First-principles data

According to MACE-MPA-0 (machine-learned potential), NbSiC2 (space group R3m) has a formation energy from the elements of 0.05 eV/atom.
According to DFT (PBE), Ba2ZrTiO6 (space group Fm-3m) (at p = 10 GPa) (remark: doubtful) has a hole effective mass (harmonic mean over directions) of 1.204 m_e.
According to rigid-ion Morse (force field), SrCaO2 (space group P4/mmm) has an average volume per atom of 15.3 A^3/atom.
According to DFT-LDA, AgCrSSe (space group R3m) has a calculated VBM–CBM gap of 0.38 eV.